Computed values

compound, symmetry, system, method, remark, result
"model native oxide of W: a-WO₃, 4.1 OH nm⁻²", -, "MoO2Cl2 adsorbed on a full inhibitor layer of (dimethylamino)trimethylsilane (bound by SiMe3(NMe2) + H* → SiC3H9* + C2H7N; 2.7 per nm²), less one molecule per cell,, A = 1.46 nm² per cell", r2SCAN+rVV10, not checked against measurements; one patch of a glass that a learned potential made, "molecular adsorption energy, E(surface + molecule) − E(surface) − E(molecule) -0.75 eV"
free-standing (100) slab of polar orthorhombic (Pca21) Hf₀.₅Zr₀.₅O₂ with 6 cation layers, -, "alternating hafnium and zirconium planes, polar along c, oxygen atoms added in peroxide form, 1 for every 26 Å² of each face", r2SCAN on r2SCAN+rVV10 geometries, not checked against measurements, "γ_surf (mean of both faces, relative to the crystal and free O2 at 0 K) 1.65 J/m^2; relative energy ΔE taking the bulk m-phase (P21/c) and isolated O₂ at 0 K as zero 491.8 meV per cation; parent-crystal ΔE vs. bulk monoclinic (P21/c) 54.6 meV per cation; surface peroxide formation energy E_f per extra O atom (bare slab reference, O₂ reservoir, negative if favorable) 0.073 eV; vacuum level offset ΔE_vac (positive polar face minus negative polar face) -0.18 eV"
beta-Si₃N₄, P6₃/m, "Irᵢ center, net magnetization 1 μB (q = 0), 0 μB (q = -1)", DD-r2SCAN + one-dimensional multiphonon theory with HSE06 coupling, "such values missed their lab check badly, and real capture can be far faster", "electron trapping cross-section at 300 K, direct multiphonon mechanism, trap charge 0 before capture 4.4e-21 cm²"
"otherwise H-covered Ge(001)-2×1, strained by −3.0% in its plane", -, "reaction Cl* + H* → HCl(g) (recombinative desorption) at neighbouring atoms of two dimers in one row (Ge-Cl and Ge-H), 2.41 nm² cell", HSE06-D3(BJ)//r2SCAN+rVV10 with a ωB97M-V cluster correction, r2SCAN+rVV10 missed its lab check on barriers; a lower path may exist; the saddle may be that of another motion, "barrier height 2.07 eV; activation energy of the reverse reaction starting from the adsorbed products 0.01 eV; overall activation energy, largest rise from any state to a later one, with desorption included 2.44 eV"
"atomic Cl adsorbed on bare tetragonal SrTiO3(001), TiO2-ended", -, θ = 0.83 nm⁻², r2SCAN+rVV10, "not checked against measurements; a self-trapped state could be lower; the gap nearly closes, so it's sensitive to the cell and method; the real surface's reconstruction is left out", E_ads (negative for stable adsorption) -1.87 eV; energy of adsorption from half an isolated Cl₂ molecule -0.56 eV
reaction 1.321 NbSi2(s) + NbF5(g) → 0.4643 Nb5Si3(s) + 5/4 SiF4(g), -, -, rev-vdW-DF2, "this method missed its lab check, putting depositions too far uphill", reaction energy from total electronic energies -1.81 eV; reaction Gibbs energy at 200 °C with all gaseous species at partial pressures of 1 bar -1.79 eV; reaction Gibbs energy at 300 °C with all gaseous species at partial pressures of 1 bar -1.79 eV; reaction Gibbs energy at 400 °C with all gaseous species at partial pressures of 1 bar -1.80 eV
"methylated amorphous SiO2 (a model of SiOCH), with 2.8 Si-CH3 and 1.4 OH per nm²", -, "reaction O-H* + Ru(EtCp)2 → O-Ru(EtCp)* + EtCpH (Ru(EtCp)2 = bis(ethylcyclopentadienyl)ruthenium) at a full inhibitor layer of butyltrihydroxysilane (bound by Si(nBu)(OH)3 → SiC4H11O3* + H*; 2.8 per nm²), less one molecule per cell,, 1.45 nm² cell, gas at 10 Pa", transition-state theory on optB88-vdW//r2SCAN+rVV10, not checked against measurements; one patch of a glass that a learned potential made; the slab may have a lower form; with estimated vibrations, "log10 k_fwd (k_fwd in s⁻¹, adsorbed reactant) at 250 °C -12.0"
gas-phase reaction InH3(NCMe) → InH3 + MeCN, -, NCMe: acetonitrile, PBE0-D3(BJ), -, "r(In-N), leaving ligand, reactant geometry 2.409 Å; total bond order to the leaving ligand (Wiberg-Mayer analysis) 0.34; relaxed force constant of the cleaved bond, before cleavage 45 N/m; atoms-in-molecules (AIM) charge on the leaving ligand in the reactant 0.05 e; vertical electronic dissociation energy (unrelaxed fragments) 63 kJ mol⁻¹"
elementary step CH₃CHCH* → CH₃CCH* + H* at the Al/Sc-terminated (111) surface of Al₃Sc, -, -, RPBE//rev-vdW-DF2, -, reaction barrier measured from the adsorbed reactant 0.65 eV
monoclinic Hf₀.₇₅Zr₀.₂₅O₂ (P21/c) with uncompensated O vacancies on 4.69% of O sites, -, "σ = 0, single SQS configuration, Hf₂₄Zr₈O₆₁", DFT-LDA, not checked against measurements, relative energy (polar Pca2_1 phase = 0) -33.3 meV per formula unit
diffusion of the pair of substitutional S and a vacancy on Si sites along the (114)[1-10] symmetric tilt grain boundary in C11b WSi2, -, -, r2SCAN meta-GGA, not checked against measurements, "migration energy barrier in the [1-10] direction 1.93 eV; migration energy barrier in the [22-1] direction 3.56 eV; excess migration barrier over bulk for the easiest direction 0.65 eV; migration barrier in the easiest direction minus the bulk's, plus the segregation energy -2.08 eV"
"C_i in the asymmetric Σ23 (40.5°) (5 -14 3)/(-5 -13 6) GB, bcc Mo", -, "stability rank 8 (of 82 sites, from the most stable down) by ML interatomic potential, 0.66 solute atoms per nm² of area", RPBE, not checked against measurements, solute segregation energy with respect to the most stable solute site in bulk Mo (negative for attraction) -1.86 eV
amorphous In-Zn-O with In:Zn = 1:1, -, "In atom (neighbours O at 2.03, 2.09, 2.12, 2.18 and 2.32 Å; nearest metal Zn at 3.11 Å; 3.28 Å from the defect) at interstitial H (charge 0; as H on metal; nearest metals Zn at 1.7 Å, Zn at 1.8 Å, In at 2.4 Å, Zn at 3.2 Å and In at 3.3 Å)", LAK on r2SCAN geometries, a learned potential made the glass; the structure isn't a minimum in HSE06; this form is never the stable one in HSE06, spin-up minus spin-down s-electron count in the atomic PAW sphere -0.002 electrons; p contribution to the atom's net spin in its projector augmented-wave (PAW) sphere -0.002 electrons; d-orbital spin population in the atom's PAW sphere 0.000 electrons
polar orthorhombic (Pca21) ZrO2 with Y on 6.25% of the cation sites and compensating vacancies on 1.56% of the O sites, -, "(111) film at -1% biaxial strain, one quasi-random Zr30Y2O63 cell, single domain, axis 1 the long one and 3 along the polarization as counted from fluorite", r2SCAN+rVV10, -, clamped-ion piezoelectric constant e33 0.62 C/m²; internal-strain contribution to the piezoelectric constant e33 -2.28 C/m²; frozen-ion elastic constant C33 426 GPa
"H-covered Ru(0001) (θ = 1 ML, fcc sites)", -, "N atom (in NH; bonded to H, and to 3 Ru of the surface) of reacted atomic N (turned into NH (with H from the slab, on Ru)), θ = 0.99 nm⁻²", r2SCAN on r2SCAN+rVV10 geometries, other products may be lower, "ground-state Bader charge of N -1.02 e; Bader charge on N in the core-hole state, including the charge of the hole -1.11 e; core-hole-induced increase in the adsorbate's Bader electron count (overestimates CT) 0.90"
hydroxylated (0001) surface of α-Al₂O₃ with a bridging OH density of 15.3 nm⁻², -, "reaction O-AlMe2* + O → O-AlMe(CH2)* + OH (hydrogen abstraction by a radical; following O-H* + AlMe3 → O-AlMe2* + CH4; the grafted Al is bonded to one O and one OH of the surface), A = 1.37 nm² per surface cell", RPBE//r2SCAN+rVV10, not checked against measurements, "adsorption energy before reaction, E(adsorbed) − E(separated) -0.18 eV; reaction energy from separated reactants to separated products -0.32 eV; reaction energy from separated reactants to separated products, best site found -0.39 eV"
an adlayer of AlCl on Al/Ir-terminated IrAl(110), -, 1.02 nm² cell, r2SCAN+rVV10//rev-vdW-DF2, not checked against measurements; the surface itself rearranges, "average E_ads at 9.8 adsorbates/nm², negative for exothermic adsorption -3.29 eV"
the reaction MoBr4* + SiCl3* → MoBr3* + SiBrCl3* on Mo/Si-terminated tetragonal MoSi2(110), -, -, rev-vdW-DF2, "this method missed its lab check; close to its periodic image, so may depend on the cell's size; a much lower path may exist", activation energy Ea (reference: reactants adsorbed separately) 1.45 eV
wurtzite AlN with Be on 16.7% of the cation sites and Zr on 16.7% of the cation sites, -, "stress-free, one quasi-random Al32Be8Zr8N48 cell", r2SCAN meta-GGA, -, "κ⊥ (static, perpendicular to c, fixed strain) 10.87; ε33^S (static) 15.28"
zinc-blende AlAs, F-43m, "O on As's site next to Si on Al's site, charge +1, C3v symmetry, atom: the defect's Si, with 3 As as neighbours", r2SCAN meta-GGA, -, on-site force constant along the stiffest axis (all other atoms fixed) 12.0 eV/Å²; on-site force constant along the intermediate principal axis (all other atoms fixed) 12.0 eV/Å²; lowest eigenvalue of the single-atom Hessian (all other atoms frozen) 5.21 eV/Å²
"amorphous mixed oxide of indium, gallium and zinc in the atomic proportions 4:2:3", -, "In atom (bonded to 5 O; to 4 O without the defect; 2.92 Å from the defect) at interstitial H (charge -1; as a hydroxyl; nearest metals Zn at 2.5 Å, Zn at 2.5 Å, In at 2.6 Å, In at 2.9 Å and In at 3.0 Å)", r2SCAN meta-GGA, "such values missed their lab check, which had only other elements; a learned potential made the glass; it may ionize in a larger cell; metals trap two of the electrons, and in HSE06 such forms are almost never as stable as charge +1", indium-115 quadrupolar coupling C_Q 95 MHz; quadrupolar asymmetry parameter ηQ 0.32
Au₂Sc, I4/mmm, r2SCAN-relaxed structure, PBEsol + Boltzmann transport with a constant relaxation time, the same calculation in r2SCAN missed its lab check on Hall coefficients for a constant mean free path; the mean Hall coefficient's sign depends on the scattering that is assumed, initial slope dρ_H/dB of the ordinary Hall resistivity for B ∥ a at 295 K (negative if electron-like) -3.34 ×10⁻¹⁰ m³/C; ordinary part of the weak-field Hall coefficient at 295 K for H//c (RH < 0 if electron-like) 1.55 ×10⁻¹⁰ m³/C; directionally averaged low-field Hall coefficient R0 at T = 295 K -1.71 ×10⁻¹⁰ m³/C
single Fe atom on freestanding monolayer 1H-MoS₂ with a top-and-bottom S pair both substituted by O, -, TS for passing through the sheet, r2SCAN+rVV10, -, distance from the sheet's mid-plane 0.83 Å; net Bader charge of Fe 0.89 e; Hirshfeld-partitioned spin magnetization on Fe 2.53 Bohr magnetons; total magnetic moment 2 Bohr magnetons; shortest iron–oxygen distance 1.89 Å; shortest iron–molybdenum distance 2.25 Å
clean RuAl(110) surface after uptake of 12.0 O atoms/nm², -, surface area of 1.00 nm² per cell, r2SCAN+rVV10, "a rebuilt layer, which a real surface needn't reach; r2SCAN+rVV10's magnetism here may be an artefact; this coverage is unstable against its neighbours, or a lower structure was missed", "average Bader charge, before surface modification, on surface Al atoms that receive 1 added O 2.16 e; q_Al from Bader analysis, averaged over surface Al with 1 bonded added O, after modification 2.25 e; mean Al–Ru back-bond length before modification, for back bonds that stay intact, surface Al bonded to 1 of the added O 2.573 Å; dbb(Al–Ru), mean over intact back bonds, after modification, surface Al bonded to 1 added O 2.635 Å"
monoclinic HfO₂, P2₁/c, "v(O)-La(Hf) complex, charge +2, spin 1/2, on the O site with 3 Hf at a mean 2.08 Å, about C1 symmetry, nucleus: La with 8 O at 2.22 to 3.26 Å, part of the defect, 3.26 Å from the atom with the most spin", HSE06 hybrid DFT, -, spin density integrated over the atom's Voronoi cell -0.004 electrons; d-orbital spin population in the atom's PAW sphere -0.002 electrons; atomic f spin population ρf (PAW sphere) -0.001 electrons
gas-phase reaction BH2 → BH + H, -, -, r2SCAN-D4//PBE0-D3(BJ), not checked against measurements; the program warned about an electronic state, bond dissociation enthalpy at 298 K 375.6 kJ mol⁻¹
MgO, -, "Znᵢ center, defects of charge +2, ignoring scattering from mobile carriers", PBEsol (partly with r2SCAN force constants) + T-matrix and Boltzmann transport, the same calculation in r2SCAN missed its lab check on dopants that give free carriers; the defect's scattering is probably a little low, "lattice thermal conductivity at 300 K for a defect concentration of 1 × 10¹⁷ cm⁻³ 54.2 W m-1 K-1; phononic thermal conductivity at 300 K with 1 × 10¹⁸ defects per cubic centimeter 53.5 W m-1 K-1; kL (300 K, defect conc. 1e19 cm⁻³) 48.8 W m-1 K-1; lattice thermal conductivity at 300 K for a defect concentration of 1 × 10²⁰ cm⁻³ 31.0 W m-1 K-1; κL at 300 K with 1 × 10²¹ defects/cm³ 11.6 W m-1 K-1"
"N₂H₄ on 1L h-BN, free-standing", -, "molecular adsorption, coverage 0.74 nm⁻²", r2SCAN+rVV10, -, "E_def,surf 0.01 eV; adsorbate distortion energy -0.01 eV; interaction energy of the deformed adsorbate and surface -0.24 eV; Ec^nl contribution to E_ads -0.12 eV; ΔZPE_ads 0.02 eV; top harmonic vibrational wavenumber of the adsorbate 3544 cm^-1"
"TaN (WC-type), (11-21) twin boundary, O on N site", -, one impurity atom per 0.66 nm², r2SCAN meta-GGA, not checked against measurements, "segregation energy at the most stable site, relative to a substitutional site in bulk TaN (negative = favorable segregation) -0.60 eV"
electron-impact ion-pair formation from gas-phase SiF₃(OCH₂CF₃) giving rearranged SiF₂(OCH₂CF₃)⁺ and F⁻, -, -, r2SCAN-D4//ωB97X-D3(BJ), not checked against measurements, thermodynamic threshold (T = 0 K) 10.13 eV
the gas-phase reaction ZnMe(NEt2) → ZnMe + NEt2, -, -, PBE0-D3(BJ), -, "r(Zn-N), leaving ligand, reactant geometry 1.816 Å; total bond order to the leaving ligand (Wiberg-Mayer analysis) 0.47; relaxed force constant of the cleaved bond, before cleavage 328 N/m; atoms-in-molecules (AIM) charge on the leaving ligand in the reactant -0.55 e; vertical electronic dissociation energy (unrelaxed fragments) 299 kJ mol⁻¹"
the reaction CH3CH* → CH3C* + H* on Al-terminated Al3Ta(110), -, -, optB88-vdW//rev-vdW-DF2, the same calculation in rev-vdW-DF2 missed its lab check, reaction barrier measured from the adsorbed reactant 0.93 eV